We ran transition-state theory with Eckart tunneling on ωB97M-V//ωB97X-D3(BJ) on the gas-phase protolysis NbF5 + HN(CH3)2 → Nb(N(CH3)2)F4 + HF (remark: this method missed its lab check on rates; the pair may be trapped as a complex) and found that its log10 P_rxn (per collision, T = 100 °C, high-pressure limit) is -10.1, its log10 P_rxn (per collision, T = 200 °C, high-pressure limit) is -8.9, its log10 P_rxn (per collision, T = 300 °C, high-pressure limit) is -8.0 and its log10 P_rxn (per collision, T = 400 °C, high-pressure limit) is -7.4.

We ran transition-state theory with Eckart tunneling on ωB97M-V//ωB97X-D3(BJ) (ωB97X-V for some structures) on the gas-phase conversion of MoCl4 to Mo(SiCl3)Cl3 via silylation by SiHCl3 with release of HCl (remark: not checked against measurements) and found that its log10 P_rxn (per collision, T = 100 °C, high-pressure limit) is -27.2, its log10 P_rxn (per collision, T = 200 °C, high-pressure limit) is -22.5, its log10 P_rxn (per collision, T = 300 °C, high-pressure limit) is -19.4 and its log10 P_rxn (per collision, T = 400 °C, high-pressure limit) is -17.3.

We ran transition-state theory with Eckart tunneling on ωB97M-V//ωB97X-D3(BJ) on the gas-phase protolysis Ir(EtCp)(cod) + N2H4 → Ir(NH2NH)(cod) + EtCpH (EtCpH: 1-ethylcyclopentadiene, cod: 1,5-cyclooctadiene) (remark: this method missed its lab check on rates) and found that its log10 P_rxn (per collision, T = 100 °C, high-pressure limit) is -25.4, its log10 P_rxn (per collision, T = 200 °C, high-pressure limit) is -21.2, its log10 P_rxn (per collision, T = 300 °C, high-pressure limit) is -18.5 and its log10 P_rxn (per collision, T = 400 °C, high-pressure limit) is -16.5.

When the gas-phase ligand exchange CuCl + SiH2I2 → CuI + SiH2ClI is calculated with transition-state theory with Eckart tunneling on ωB97M-V//ωB97X-D3(BJ) (remark: not checked against measurements; overstated, as the saddle lies below the reactants), the log10 P_rxn (per collision, T = 100 °C, high-pressure limit) is -0.5, the log10 P_rxn (per collision, T = 200 °C, high-pressure limit) is -1.2, the log10 P_rxn (per collision, T = 300 °C, high-pressure limit) is -1.7 and the log10 P_rxn (per collision, T = 400 °C, high-pressure limit) is -2.1.

We ran transition-state theory on optB88-vdW//r2SCAN+rVV10 on the reaction O-H* + MoOF4 → O-MoOF3* + HF on β-Si3N4(0001) with surface group densities of 6.0 nm⁻² (OH) and 6.0 nm⁻² (NH) (1.50 nm² supercell, gas pressure 10 Pa) (remark: r2SCAN+rVV10 missed its lab check on sticking probabilities; from a constrained structure, not a true saddle; the slab has a lower form; with estimated vibrations) and found that its log10 of the reaction probability per impingement at T = 250 °C is -4.7.

When the formation of RuH2(CO)3 from Ru(CO)3 and H2 by gas-phase oxidative addition is calculated with transition-state theory with Eckart tunneling on ωB97M-V//ωB97X-D3(BJ) (remark: this method missed its lab check on rates; in ωB97M-V at 300 °C it's limited by collisions, so only an upper bound; overstated, as the saddle lies below the reactants; may be far slower at low pressure), the log10 P_rxn (per collision, T = 100 °C, high-pressure limit) is 0.0, the log10 P_rxn (per collision, T = 200 °C, high-pressure limit) is 0.0, the log10 P_rxn (per collision, T = 300 °C, high-pressure limit) is 0.0 and the log10 P_rxn (per collision, T = 400 °C, high-pressure limit) is 0.0.

When the reaction Ru(chd)(CO)3 → C9H7O3Ru* + H* (by C-H scission; Ru(chd)(CO)3 = tricarbonyl(1,3-cyclohexadiene)ruthenium) on clean C54-TiSi2(001) surface (1.57 nm² supercell, gas pressure 10 Pa) is calculated with transition-state theory on r2SCAN+rVV10 (remark: this method missed its lab check on sticking probabilities; the slab has a lower form; with estimated vibrations), the log10 of the reaction probability per impingement at T = 250 °C is 0.0.

When the reaction [C2H5O]* + MoO2Cl2 → Cl* + [C2H5O]MoO2Cl at a full inhibitor layer of ethanol (bound by EtOH + OH* → C2H5O* + H2O; 4.7 per nm²), less one molecule per cell, on amorphous Ta2O5 surface bearing 4.7 OH groups per nm² (1.27 nm² supercell, gas pressure 10 Pa) is calculated with transition-state theory on rev-vdW-DF2//r2SCAN+rVV10 (remark: not checked against measurements; no saddle was found; one patch of a glass that a learned potential made; the products lie above the transition state; the slab has a lower form; with estimated vibrations), the log10 of the reaction probability per impingement at T = 400 °C is -1.2.

We ran transition-state theory with Eckart tunneling on ωB97M-V//ωB97X-D3(BJ) on the gas-phase ligand exchange SiHCl3 + SiH(CH3)3 → SiH2Cl2 + SiCl(CH3)3 (remark: not checked against measurements) and found that its log10 P_rxn (per collision, T = 100 °C, high-pressure limit) is -27.1, its log10 P_rxn (per collision, T = 200 °C, high-pressure limit) is -22.5, its log10 P_rxn (per collision, T = 300 °C, high-pressure limit) is -19.5 and its log10 P_rxn (per collision, T = 400 °C, high-pressure limit) is -17.4.

When the reaction O-H* + Hf(NMe2)4 → O-Hf(NMe2)3* + HNMe2 (Hf(NMe2)4 = tetrakis(dimethylamido)hafnium) at a full inhibitor layer of acetic acid (bound by AcOH + OH* → C2H3O2* + H2O; 4.1 per nm²), less one molecule per cell, on OH-terminated a-MoO3 (4.1 OH/nm²) as a model for molybdenum native oxide (1.46 nm² supercell, gas pressure 10 Pa) is calculated with transition-state theory on rev-vdW-DF2//r2SCAN+rVV10 (remark: not checked against measurements; a structure isn't fully relaxed; from a constrained structure, not a true saddle; one patch of a glass that a learned potential made; the reference layer relaxed to a lower form; the true top may be higher; with estimated vibrations), the log10 of the reaction probability per impingement at T = 250 °C is 0.0.

When the gas-phase protolysis NbBr5 + HCOOH → Nb(HCOO)Br4 + HBr is calculated with transition-state theory with Eckart tunneling on ωB97M-V//ωB97X-D3(BJ) (remark: this method missed its lab check on rates), the log10 P_rxn (per collision, T = 100 °C, high-pressure limit) is -4.7, the log10 P_rxn (per collision, T = 200 °C, high-pressure limit) is -4.7, the log10 P_rxn (per collision, T = 300 °C, high-pressure limit) is -4.7 and the log10 P_rxn (per collision, T = 400 °C, high-pressure limit) is -4.7.

When the gas-phase reaction MoO2Br2 + SiH(NH2)3 → MoH(O)2Br + SiBr(NH2)3 (second reactant: a molecular model of a hydride on nitride; surface modeled: silicon nitride) is calculated with transition-state theory with Eckart tunneling on ωB97M-V//ωB97X-D3(BJ) (ωB97X-V for some structures) (remark: not checked against measurements; another of the model's groups binds in the highest saddle, which may lie too low), the log10 P_rxn (per collision, T = 100 °C, high-pressure limit) is -10.2, the log10 P_rxn (per collision, T = 200 °C, high-pressure limit) is -9.5, the log10 P_rxn (per collision, T = 300 °C, high-pressure limit) is -9.1 and the log10 P_rxn (per collision, T = 400 °C, high-pressure limit) is -8.8.

We ran transition-state theory with Eckart tunneling on ωB97M-V//ωB97X-D3(BJ) on the addition MoO2Cl2(g) + HI(g) → MoO(OH)Cl2I(g) (remark: not checked against measurements; may be far slower at low pressure) and found that its log10 P_rxn (per collision, T = 100 °C, high-pressure limit) is -13.7, its log10 P_rxn (per collision, T = 200 °C, high-pressure limit) is -11.8, its log10 P_rxn (per collision, T = 300 °C, high-pressure limit) is -10.4 and its log10 P_rxn (per collision, T = 400 °C, high-pressure limit) is -9.5.

We ran transition-state theory with Eckart tunneling on ωB97M-V//ωB97X-D3(BJ) on the gas-phase reaction SiCl3(CH2CH2CH3) + Si(OH)(OSiH3)3 → SiCl2(OH)(CH2CH2CH3) + SiCl(OSiH3)3 (second reactant: a molecular model of a lone silanol; surface modeled: silica) (remark: not checked against measurements; part of the path wasn't followed, so the barrier may be higher; a lower saddle may exist) and found that its log10 P_rxn (per collision, T = 100 °C, high-pressure limit) is -19.5, its log10 P_rxn (per collision, T = 200 °C, high-pressure limit) is -17.2, its log10 P_rxn (per collision, T = 300 °C, high-pressure limit) is -15.6 and its log10 P_rxn (per collision, T = 400 °C, high-pressure limit) is -14.5.

We ran transition-state theory on r2SCAN+rVV10 on the reaction N-H* + MoOCl4 → N-MoOCl3* + HCl on AlN(0001) surface terminated by NH2 on three quarters of the top Al and by NH3 on the remaining quarter (1.00 nm² supercell, gas pressure 10 Pa) (remark: this method missed its lab check on sticking probabilities; other bonds change too; the polar slab has an unscreened field) and found that its log10 of the reaction probability per impingement at T = 250 °C is -4.1.

We ran transition-state theory on HSE06-D3(BJ)//r2SCAN+rVV10 on the reaction O-H* + Mo(NtBu)2(NMe2)2 → O-Mo(NtBu)2(NMe2)* + HNMe2 (Mo(NtBu)2(NMe2)2 = bis(tert-butylimido)bis(dimethylamido)molybdenum) on amorphous SiO2 surface bearing 4.1 OH groups per nm² (1.45 nm² supercell, gas pressure 10 Pa) (remark: r2SCAN+rVV10 missed its lab check on sticking probabilities; an upper limit; no saddle was found; one patch of a glass that a learned potential made; the slab has a lower form) and found that its log10 of the reaction probability per impingement at T = 250 °C is 0.0.